Calculated properties

ScCl [R-3m] by PBE+D3(BJ) => density of states within about 0.2 eV of the Fermi level 1.741 states/eV per atom, mean Fermi velocity 0.926 10⁵ m/s, Drude plasma energy (mean over directions) 1.671 eV, Drude plasma energy (in the basal plane) 1.956 eV, Drude plasma energy (along c) 0.849 eV, resistivity times mean free path, ρλ (mean over directions) 19.96 10⁻¹⁶ Ω m²
LaTiFe₄Si₄ [C2/m, no. 12], -1.5% uniaxial strain along [010] by DFT (PBE) => density of states within about 0.2 eV of the Fermi level 0.971 states/eV per atom, spin polarisation near the Fermi level -22.14 %, energy relative to the unstrained cell 1.540 meV/atom, uniaxial stress, positive in tension -2.248 GPa